Simulation summary

Within DD-PBE0 on HSE06 geometries, Si_C–V_C in cubic C in No. 227 (charge 0, spin 1, about D3d symmetry) (remark: such values missed their lab check; not corrected for spin contamination) is found to have a zero-field splitting D (spin-spin part only) of 855 MHz and a size of the zero-field splitting E (spin-spin part only) of 0.00 MHz.
P_Si–V_Si in 3C-SiC in No. 216 (3C polytype, charge 0, spin 3/2, about Cs symmetry) was studied in hybrid DFT (HSE06) (remark: such values missed their lab check; not corrected for spin contamination; values under 150 MHz may be the supercell's), where its zero-field splitting D (spin-spin part only) equals 591 MHz and its size of the zero-field splitting E (spin-spin part only) equals 8 MHz.
N_O–V_Mg in rock-salt MgO (charge +1, spin 1, about Cs symmetry) was studied in hybrid DFT (HSE06) (remark: such values missed their lab check; not corrected for spin contamination), where its zero-field splitting D (spin-spin part only) equals 41131 MHz and its size of the zero-field splitting E (spin-spin part only) equals 170 MHz.
C_N–V_B in zinc-blende BN (charge 0, spin 1, about C3v symmetry) was studied in hybrid DFT (HSE06) (remark: such values missed their lab check; not corrected for spin contamination), where its zero-field splitting D (spin-spin part only) equals 4836 MHz and its size of the zero-field splitting E (spin-spin part only) equals 0.00 MHz.
The Cd_Al defect in alpha-Al2O3 (charge +1, spin 1, about C3 symmetry) was studied in r2SCAN on HSE06 geometries (remark: such values missed their lab check; not corrected for spin contamination; values under 150 MHz may be the supercell's), where its zero-field splitting D (spin-spin part only) equals 34 MHz and its size of the zero-field splitting E (spin-spin part only) equals 0.00 MHz.
O_P–V_Ga in cubic GaP (charge 0, spin 1, about C3v symmetry) was studied in PBEsol on HSE06 geometries (remark: such values missed their lab check; not corrected for spin contamination), where its zero-field splitting D (spin-spin part only) equals 715 MHz and its size of the zero-field splitting E (spin-spin part only) equals 0.00 MHz.
Within DD-PBE0 on HSE06 geometries, N_O–Zn_Ga in β-Ga2O3 in No. 12 (charge +2, spin 1, on the Ga site with 4 O at a mean 1.84 Å and the O site with 3 Ga at a mean 1.91 Å, about C1 symmetry) (remark: such values missed their lab check; the ground state is unsure; not corrected for spin contamination) is found to have a zero-field splitting D (spin-spin part only) of 37673 MHz and a size of the zero-field splitting E (spin-spin part only) of 227 MHz.
Within PBEsol on HSE06 geometries, Hf_Si–N_O in alpha-quartz SiO2 (charge +1, spin 1, about C1 symmetry) (remark: such values missed their lab check; not corrected for spin contamination; values under 150 MHz may be the supercell's) is found to have a zero-field splitting D (spin-spin part only) of 44669 MHz and a size of the zero-field splitting E (spin-spin part only) of 138 MHz.